H-decorated V_O near the interface of SiO2 on the polar faces of 4H-polytype SiC, a-SiO2, 5.0 Å from interface 1 with the Si-terminated (0001) face of 4H-SiC by hybrid DFT (HSE06) (remark: one site in one model; the passivant doesn't stay bonded at the defect; its depth differs with its charge; not checked against measurements) -> binding energy (positive if bound) relative to a free H atom (charge +2 before and after) 1.68 eV
aqueous cleavage of the Si-O bond of Si(OH)2-O in the ring Si(OH)2O(SiH2O) (a cluster model of strained SiO2) by HF2⁻ with NH4⁺, 3 additional explicit water molecules, 1 M preassociated etchant, associative pathway by ωB97M-V/C-PCM//B3LYP-D4 (remark: this method missed its lab check) -> Gibbs energy barrier at 25 °C (largest rise from the reactants or any minimum reached first) 26.2 kJ/mol, log10 of the Eyring rate per bond in s⁻¹ (25 °C, 1 mol/L of preassociated etchant) 8.2
uncovered (110) face of tungsten, C atom (bonded to H and 2 C, and to 3 W of the surface; one of 2 alike) of intact adsorbed MgCp2, adsorbate coverage of 0.88 per nm² by r2SCAN ΔSCF on r2SCAN+rVV10 geometries (remark: not checked against measurements; partly dissociated, with a bond stretched by over 18%) -> core-level C 1s binding-energy shift (relative to C bonded to H, 2 C and Mg in gaseous MgCp2, after adding the adsorbate-free surface's work function) -0.37 eV, initial-state part of the C 1s shift (relative to C bonded to H, 2 C and Mg in gaseous MgCp2, after adding the adsorbate-free surface's work function) 2.53 eV, final-state (screening) part of the C 1s shift (relative to C bonded to H, 2 C and Mg in gaseous MgCp2, after adding the adsorbate-free surface's work function) -2.90 eV
dissociation of adsorbed AlH2 into AlH* and H* on Al-terminated NiAl(100) by rev-vdW-DF2 -> Al-H distance in the transition state (breaking bond) 2.90 Å, magnitude of the transition state's imaginary frequency (rigid slab) 418 cm-1, net Bader charge on the adsorbate in the transition state -1.15 e, zero-point correction to the forward barrier -0.04 eV